Calculated properties

ZrFeAl (Imma, no. 74) was studied in r2SCAN meta-GGA, where its permittivity at 633 nm (ε1) equals -1.3 and its permittivity at 633 nm (ε2) equals 21. BaAg2In9 (P6/mmm) was studied in r2SCAN meta-GGA, where its permittivity at 633 nm (ε1) equals -26 and its permittivity at 633 nm (ε2) equals 20. Mg₂Zn₅Ga₄ (Immm, no. 71) was studied in r2SCAN meta-GGA, where its permittivity at 633 nm (ε1) equals -25 and its permittivity at 633 nm (ε2) equals 43. Within r2SCAN meta-GGA, Pd₄Cu₃Ge₂ (C2/m, no. 12) is found to have a permittivity at 633 nm (ε1) of -7.1 and a permittivity at 633 nm (ε2) of 11.